{"compound": "oxygen interstitial close to the amorphous La2O3/amorphous SiO2 interface", "system": "2.7 Å into amorphous La2O3 from interface 1, bonded to 2 La + 1 O at charge 0 and to 3 La + 1 Si at charge -2", "method": "r²SCAN", "remark": "one site in one model; includes a wider rearrangement of the stack; the defect moves or rebonds away from this site; not converged with the cell's size; the same calculation in HSE06 missed its lab check", "thermodynamic transition level ε(0/-2) relative to the valence band maximum of amorphous La2O3 [eV]": 0.77}